Task: estimate the r2SCAN+rVV10 result for a freestanding ZrO$_2$ membrane with (100) faces and 6 cation layers, derived from the monoclinic P21/c polymorph (H$_2$O adsorbed on both faces, 3 per 28 Å² on each) (remark: not checked against measurements).
Answer: percent change in the distance between cation planes 1 and 2 with respect to the bulk (counting inward from each surface and averaging the two) -0.2 %, percent change in the distance between cation planes 2 and 3 with respect to the bulk (counting inward from each surface and averaging the two) -0.1 % and percent change in the distance between cation planes 3 and 4 with respect to the bulk (counting inward from each surface and averaging the two) 0.0 %